DFT results

Al2RuB2 [P4/mbm, #127]
functional: RPA@PBEsol
remark: doubtful: it includes the strain energy of another functional's geometry
formation energy per atom: -0.32 eV/atom

AlIn3SbP2As [Ima2, #46], -2% equibiaxial strain in (001)
functional: HSE06 hybrid DFT
longest Al–X distance (X = first-shell neighbor): 2.617 angstrom
out-of-plane strain normal to (001): 1.976 %

SrCu2O2 [I41/amd]
functional: GLLB-SC
calculated smallest direct gap: 3.384 eV
lab value: band gap = 3.2 eV (p-type)

Pb4TiZr4Sc [P4/m, #83]
functional: DFT (PBEsol)
B_0: 100 GPa

SnPtRhSc [I-4m2, #119]
functional: DFT (PBEsol)
formation energy per atom: -0.90 eV/atom

InS, 2D slab
functional: revTPSS
electron affinity χ: 4.41 eV

Al3Cu3Ag2Ni2 [Cm, #8]
functional: r2SCAN meta-GGA
atomic volume: 13.8 Å3/atom

TiHgCu2S4 [I-42m, #121], uniaxial [100] strain of +2.25%, laterally clamped
functional: HSE06 hybrid DFT
calculated VBM–CBM gap: 1.26 eV